First-principles data

Calculations on a T-phase (P42/nmc) Hf₀.₅Zr₀.₅O₂ (110) film with 6 layers of metal ions and vacuum on both sides (indexed on a 3.6 × 3.6 × 5.2 Å cell, Hf and Zr in alternate planes, with 2 × (O added as a peroxide) on each face per 26 Å² cell) with r2SCAN+rVV10 (remark: not checked against measurements; it may have no barrier to the lower form; only metastable) yield a relative change in interlayer spacing from the bulk value for cation layers 1 and 2 (layer 1 at the surface, mean of the two faces) of -4.2 %, a relative change in interlayer spacing from the bulk value for cation layers 2 and 3 (layer 1 at the surface, mean of the two faces) of 2.2 % and a relative change in interlayer spacing from the bulk value for cation layers 3 and 4 (layer 1 at the surface, mean of the two faces) of -0.3 %.